Calculated properties

4H-ZnSe (space group P6_3mc), started as P63mc (form 2) / Stillinger-Weber (force field) / ΔE relative to P63mc (form 1) 0.000 meV per atom